crystal, symmetry, system, method, remark, result
amorphous InGaZnO4 with a low mass density of 5.53 g cm⁻³, -, "O atom (neighbours Ga at 1.87 Å (which has 4 O), Ga at 1.91 Å (3 O), In at 2.12 Å (5 O); 3.0 Å from the defect) at an O vacancy (charge 0; the missing O was bonded to 1 In, 1 Ga and 1 Zn; nearest metals Ga at 1.5 Å, Zn at 1.7 Å, In at 2.1 Å, Ga at 2.8 Å and Ga at 3.3 Å)", HSE06 ΔSCF on r2SCAN geometries, not checked against measurements; a learned potential made the glass, oxygen 1s core-level binding energy minus its mean value in the film without defects 0.57 eV
gas-phase reaction ZnH(iBu) → ZnH2 + Me2C=CH2, -, -, transition-state theory on ωB97M(2)//PBE0-D3(BJ), not checked against measurements, base-10 logarithm of the high-pressure limiting rate constant (in s⁻¹) at 200 °C -6.0; base-10 logarithm of the high-pressure limiting rate constant (in s⁻¹) at 300 °C -2.6; base-10 logarithm of the high-pressure limiting rate constant (in s⁻¹) at 400 °C -0.2
bare W(110) slab, -, "Si2Cl6 adsorbed, lateral cell area: 1.13 nm²", r2SCAN+rVV10, "a lower, reacted state exists", "change in the cell's dipole moment on adsorption (positive if its positive end points outward) 0.68 e Å; Φ(with adsorbate) − Φ(without adsorbate) -1.09 eV; zero-point energy correction to the adsorption energy 0.00 eV; ΔS_ads^harm at 250 °C, 1 bar -175 J/(mol K)"
breaking of the Hf-O bond by HCl(aq) in hafnium silicate modeled as the cluster Hf(OH)3-OSi(OH)3, -, "with 3 extra waters treated explicitly, 1 mol L⁻¹ preassembled etchant, metal first coordinates the incoming group", ωB97M-V/SMD//B3LYP-D4, "this method missed its lab check; includes the metal's uptake of water; the metal may hold too few waters; forms with a further bridge, which can be much lower, were left out", "ΔE_elec of the reactant complex vs. separated reactants -161.5 kJ mol⁻¹; relative electronic energy of TS1 (Hf–Cl bond forming, separated reactants = 0) -123.6 kJ mol⁻¹; ΔE_elec of Int1 (incoming non-aqua ligand coordinated to the metal, bond not yet cleaved) relative to infinitely separated reactants -165.5 kJ mol⁻¹; electronic energy of the second saddle point (2 H transferred) relative to the separated-reactant asymptote -109.2 kJ mol⁻¹; electronic energy change from separated reactants to the second intermediate, in which the metal has gained a ligand other than water and the bond is still intact -126.4 kJ mol⁻¹; electronic energy of the product complex relative to the isolated reactants -134.5 kJ mol⁻¹"
OH adsorbed on amorphous Al2O3 with 7.2 OH per nm², -, 0.90 intact molecules per nm², r2SCAN+rVV10, "not checked against measurements; one small patch, and a learned potential made the glass; the surface is metastable, as it has a lower form; at best metastable, as a reacted form is lower in r2SCAN+rVV10", "adsorption energy, negative when adsorption is favourable -1.10 eV"
monoclinic HfO2, P21/c, "Rh on Hf's site, net spin 1 μB at charge -4 and 0 μB at charge -5", DD-r2SCAN, "one charge is never the lowest (negative U); such barriers missed their lab check, and real ones can be far lower", classical electron capture barrier at charge -4 from the configuration coordinate diagram 0.04 eV; Marcus barrier for electron capture in charge state -4 0.02 eV
amorphous SiO2 on β-Ga2O3(-201), -, Ga atom (bonded to 4 O at 1.81 to 1.94 Å; 0.6 Å into the β-Ga2O3 from the interface) in a stack, r2SCAN ΔSCF on HSE06 geometries, atoms' shifts narrowly missed their lab check; one small model of the interface, shift in the gallium 2p binding energy from its average in the interior of the beta-Ga2O3 0.20 eV
"loss of one Br atom from adsorbed SiBr3CH3 to the surface, forming SiBr2CH3* and Br*, on Si-terminated MoSi2(112) in the tetragonal phase", -, -, RPBE//rev-vdW-DF2, -, TS energy vs. gas-phase reactant 1.07 eV
gas-phase reaction Al(N(CH3)2)2Cp → Al(N(CH3)2)2 + Cp, -, -, a collision-limit estimate on CCSD(T)//PBE0-D3(BJ) with Lindemann falloff, not checked against measurements, log10 of the upper limit to the rate constant in s⁻¹ at 300 °C in 100 Pa of N2 -8.5
α-cristobalite SiO2(101) with 4.9 single silanols per nm², -, "etch step (*O)3Hf(OH) + HF(g) + H2O(g) → (*O)3HfF + H2O(g) + H2O(g) (HF replacing OH, with H2O as the proton's relay; Hf in place of the reacting Si atom), 1.63 nm² cell", HSE06-D3(BJ)//r2SCAN+rVV10, not checked against measurements, ΔE_rxn with reactants and products at infinite separation -0.48 eV; energy change on forming the adsorbed products from the separated reactants -1.54 eV; E_des (both gaseous products together) 1.06 eV
rearranged bare β-Ga2O3(010) after HCl adsorption to a coverage of 5.1 nm⁻², -, lateral cell area of 1.37 nm², r2SCAN+rVV10, "a rebuilt layer, which a real surface needn't reach", "mean net atomic charge (Bader) before modification, surface O that gains 1 added H neighbors -1.26 e; average Bader charge on surface O atoms with 1 added H, after surface modification -1.28 e; dbb(O–Ga), mean over intact back bonds, before modification, surface O bonded to 1 added H 1.880 Å; ⟨d(O–Ga)⟩ of the intact back bonds after modification for surface O bonded to 1 of the added H atoms 1.888 Å"
gaseous Mo(O)MeCl, -, name: chloro(methyl)oxomolybdenum, ωB97X-D3(BJ), -, energy of zero-point vibrations 1.064 eV; harmonic wavenumber of the lowest-frequency vibration 91 1/cm; max. harmonic vib. freq. 3143 1/cm
substitutional Te on the Se site in freestanding 1T-SnSe2 monolayer, -, -, HSE06, "a lower bound, as the guest's own compounds aren't counted; not checked against measurements", "E^f[D^0] at the Sn-rich limit, with solid Te as the Te reservoir -0.09 eV; E^f[D^0] at the Se-rich limit, with solid Te as the Te reservoir 0.52 eV"
reaction AlH(N(CH3)3)* → Al(N(CH3)3)* + H* on Al-terminated Al3Ti(110), -, -, r2SCAN+rVV10//rev-vdW-DF2, the same calculation in rev-vdW-DF2 missed its lab check; the saddle has no imaginary mode on a rigid slab, "ETS − EIS, with the adsorbed reactant as initial state 0.58 eV"
amorphous ternary oxide containing gallium and zinc in a mole ratio of 5 to 1, -, "H atom (neighbours Ga at 1.68 Å (which has 4 O), Zn at 1.82 Å (4 O); nearest O at 2.50 and 2.60 Å) at an O vacancy holding one H (charge 0; as H on metal; the missing O was bonded to 2 Ga and 1 Zn; nearest metals Ga at 1.9 Å, Ga at 2.0 Å, Zn at 2.3 Å, Ga at 3.2 Å and Ga at 3.3 Å)", HSE06 on r2SCAN geometries, not checked against measurements; a learned potential made the glass; it may ionize in a larger cell; this form is never the stable one in HSE06, ¹H isotropic hyperfine coupling constant 68 MHz; principal ¹H hyperfine coupling constant of least magnitude 61.1 MHz; second-strongest principal hyperfine coupling to the hydrogen-1 nucleus 62.9 MHz; principal value of A(¹H) with the largest magnitude 79.9 MHz
"interstitial Rh solute atom in hydrogen-containing amorphous silicon nitride (SiN:H, 20% H)", -, averaged over the lowest-energy site in each cell, PBEsol on r2SCAN geometries, not checked against measurements; the glass is a bond-switching model, (+/-) CTL above the VBM 1.66 eV
gaseous SiH2(NEtMe)⁺, -, "singlet, cation of: (ethylmethylamido)dihydridosilicon", ωB97X-D3(BJ), -, energy of zero-point vibrations 3.532 eV
RhSi, "Pnma, No. 62", 0.2 at.% Si-rich, PBEsol + dilute-defect thermodynamics, the same calculation in r2SCAN missed its lab check on diffusion in compounds; a lower path may exist, "Ea,eff for V_Rh-mediated diffusion along [001] at 300 °C (formation + migration) 4.03 eV; Arrhenius activation energy of Dc for the Rh antisite-vacancy pair at 300 °C, including defect formation and migration 10.86 eV; Arrhenius activation energy of Dc for the Si antisite-vacancy pair at 300 °C, including defect formation and migration 3.08 eV; effective activation energy for divacancy-mediated diffusion along the c axis at 300 °C (formation + migration) 5.66 eV; apparent activation energy for diffusion parallel to c by the Rh interstitial mechanism at 300 °C, formation and migration energies combined 6.63 eV"
"NH2/NH3-terminated AlN(0001), with NH2 on 3/4 and NH3 on 1/4 of the topmost Al atoms", -, "butanal adsorbed, A = 1.00 nm², P = 10 Pa", transition-state theory on ωB97M-V//r2SCAN+rVV10, "not checked against measurements; a lower, reacted state exists; the polar slab has an unscreened field", "log10 of the fractional coverage of physisorbed or chemisorbed intact molecules in equilibrium with the gas at 250 °C, not counting reactions -7.8"
ZnO, "P6_3mc, No. 186", "N_O at the (0001) I1 stacking fault, charge state -1", HSE06 on r2SCAN geometries, not checked against measurements, "dopant segregation energy at the site closest to the fault plane, taken from the side of the polar fault with the lower dopant energy, negative values meaning segregation is favored -0.012 eV"
[NbO(C2O4)(OH)2(H2O)]⁻(aq), -, "distorted octahedral, singlet, ligand bound by 2 carboxyl O; ligand, in any protonation state: oxalate", B3LYP-D4/C-PCM with no outer waters, -, O–H bond length of the H with the most positive partial charge 0.971 Å; ZPE correction 207.5 kJ mol⁻¹; CN of Nb 6
Nb(110) with a terrace F coverage of 0.8 nm⁻², -, "etch step *Nb + *F → NbF(g) (the Nb is an adatom, and takes F from the terrace), lateral cell area of 1.23 nm²", rev-vdW-DF2//r2SCAN+rVV10, not checked against measurements; its electronic state is in doubt, surface reaction energy before product desorption 0.44 eV; ΔE_rxn with the product adsorbed in its lowest-energy form found 0.14 eV
amorphous In-Ga-Zn oxide (In:Ga:Zn = 1:1:2), -, "O atom (bonded to 1 Ga and 2 Zn; 3.68 Å from the defect) at an O vacancy holding one H (charge -1; as H on metal; the missing O was bonded to 2 Ga and 1 Zn; nearest metals In at 1.8 Å, Zn at 2.1 Å, Ga at 2.7 Å, In at 3.0 Å and Ga at 3.1 Å)", HSE06 on r2SCAN geometries, "such values missed their lab check; a learned potential made the glass; it may ionize in a larger cell; metals trap two of the electrons, and in HSE06 such forms are almost never as stable as charge +1", ¹⁷O QCC (C_Q) 6.12 MHz
"titanium-doped ZrO2, antipolar orthorhombic phase (Pbca), dopant concentration 6.25% of cation sites", -, "εxx = εyy = +1% referred to the polar phase's (001) plane, this phase's own lowest-energy orientation, one SQS realization, Zr30Ti2O64", r2SCAN+rVV10, not checked against measurements, smallest pseudocubic lattice constant 4.970 Å; bpc (apc ≤ bpc ≤ cpc) 5.091 Å; length of the longest pseudocubic cell edge 5.317 Å
gas-phase ion-pair formation e⁻ + Ga(allyl)Me → Ga(allyl)⁺ + CH3⁻ + e⁻, -, -, CCSD(T)//ωB97X-D3(BJ), not checked against measurements, thermodynamic threshold energy at 0 K 8.48 eV
gas-phase reaction GaCpCl2 → GaCpCl + Cl, -, -, ωB97M(2)//PBE0-D3(BJ), not checked against measurements, BDE at 298 K 404.8 kJ mol⁻¹
Ag, "Fm-3m, No. 225", "free-standing [110] nanowire (d = 1.51 nm), periodic cell containing 30 atoms", RPBE on rescaled r2SCAN geometries, -, Fermi-level DOS per atom 0.354 states/(eV atom)
amorphous HfO2 and amorphous SiO2 between TiN(001) electrodes with 1.7 more O per nm², -, O atom (bonded to 1 Ti at 1.96 Å and 2 Hf at 2.00 to 2.13 Å; 2.7 Å from the defect's centre; 1.9 Å into the amorphous HfO2 from the electrode's outer plane) at interstitial F (1.8 Å into the amorphous HfO2 from the electrode's outer plane) in a stack, r2SCAN, one small model of the interface; includes a wider rearrangement of the stack, "Bader atomic charge QB(O) in the electronic ground state -1.28 e; change in the atom's electron count on creating its core hole, for bands within about 1 eV of the Fermi level -0.01"
the reaction CCF* → CF* + C* on Ir(111), -, -, rev-vdW-DF2, this method missed its lab check; the saddle has no imaginary mode on a rigid slab; DFT didn't follow the whole path, "ETS − EIS, with the adsorbed reactant as initial state 0.51 eV"
gaseous OsMe4, -, name: tetramethylosmium, ωB97M-V//ωB97X-D3(BJ), not checked against measurements, vertical ionization energy 7.27 eV; IE_ad 7.18 eV; EA_adiab 0.32 eV
the reactant complex of the gas-phase reaction Si(CH3)3(N(CH3)2) + Si(O)(OSiH3)2 → Si(CH3)3(OSi(OSiH3)2(N(CH3)2)), -, "singlet; second reactant: a molecular model of a silanone, which is an Si=O; surface modeled: silica", PW6B95-D3(BJ)//ωB97X-D3(BJ), not checked against measurements, 298 K enthalpy referenced to the isolated reactants -176.1 kJ mol⁻¹
"H-adsorbed Cu(111) (θ = 9.1 H/nm², initially adsorbate-free surface)", -, lateral cell area of 0.66 nm², r2SCAN+rVV10, this method missed its lab check on level shifts, work function (WF) 4.95 eV; shift in work function (ΔΦ) caused by the surface modification 0.00 eV